First-principles data

Hf2PdCu (P4/mmm), (110) facet, 4.6 Å slab by HISS => work function φ 4.10 eV
WIr8 (I4/mmm), (001) facet, 7.7 Å slab by DFT (PBEsol) => work function φ 5.47 eV
SbSe2, Si(Sb) in a sheet, sublattice concentration 1/12 by HSE06 hybrid DFT => work function φ 5.45 eV
Ta2WMo6, (100) film, about 12 Å thick (on the ordered crystal's own axes), with Nb for the outermost Mo by HISS+SOC => work function φ 3.50 eV
Ti2TaNbN4 (I4/mmm), (100) surface, 4.3 Å film by DFT (PBEsol) => work function φ 3.05 eV
Sc3PdO, slab cut parallel to the (100) plane, around 9 Å in thickness, indices relative to the ordered structure's axes, outermost Sc exchanged for Bi by HSEsol+SOC => work function φ 4.05 eV
Sc2SbTe (P4/mmm), (110) facet, 11.6 Å slab by HSE06 hybrid DFT (remark: doubtful) => work function φ 3.44 eV
CaFeNiSi2 (I-4m2), (100) facet, 7.7 Å slab by DFT (PBEsol) => work function φ 4.05 eV
Zr2Ir (I4/mcm), (101) facet, 10.6 Å slab by r2SCAN meta-GGA => work function φ 3.75 eV
Y4RhNi (C2/c), (001) surface, 10.1 Å film by r²SCAN+rVV10 => work function φ 3.02 eV
Mo4GaGeC2 (P-6m2), (11-20) facet, 4.6 Å slab by HSE06 hybrid DFT => work function φ 4.11 eV
Ni4ZnAl (C2/m), (100) facet, 11.5 Å slab by HSE06 hybrid DFT => work function φ 4.26 eV